DFT results

Fe2PdCo2 (C2/m, #12) by r²SCAN -> magnetic moment 1.95 μB/atom